Calculated properties

Formula & Space group & System & Theory & Remark & Result \\
\hline
Sr3Ga2O6 & I4/mmm, #139 & point defect Li_Sr, site 4e at 0 0 0.18, in the growth that favours it most & r2SCAN with HSE06 band edges & further charges may be stable & midgap formation energy 1.57 eV \\
alpha-quartz SiO2 & P3221 & As on Si's site next to C on O's site & HSE06 hybrid DFT & As_Si–C_O(+1) can rearrange into a lower defect; As_Si–C_O can rearrange into a lower defect; the host may rearrange around As_Si–C_O(+2) & E(2+/+) - E_VBM 0.99 eV; E_CBM - E(2+/+) 6.80 eV \\
LiN3(100) slab & C2/m, #12 & outermost layer N, subsurface LiN, from the bulk band edges & r2SCAN meta-GGA & - & CBM depth below vacuum 2.14 eV \\
Cu3PSe4 & Pmn21 & Cu vacancy, site 2a at 0 0.15 0 & HSE06 hybrid DFT & - & acceptor ionization energy (0/-) 0.04 eV; E_CBM - E(0/-) 1.02 eV \\
BaSrCuO3 & C2/m & (001) surface, ending in Ba over O, from the bulk band edges & HSE06 hybrid DFT & The ionisation energy lies outside the usual range, so it may be wrong & E_vac − E_VBM 2.51 eV \\
TiO2 & - & Zr migration by the vacancy mechanism, rutile, on Ti's site, paired with a vacancy of Ti, charge -4 & HSE06 hybrid DFT & this method missed its lab check & diffusion barrier along [0 0 1] 2.17 eV \\
BaYCuTe3 & Cmcm & interstitial H, in the growth that favours it most & r2SCAN+rVV10 with HSE06 band edges & - & midgap formation energy 1.89 eV \\
Cs3MnO3(001) slab & P-1, #2 & outermost layer O, subsurface Cs & r2SCAN+U & The ionisation energy lies outside the usual range, so it may be wrong & surface formation energy 0.29 J/m2 \\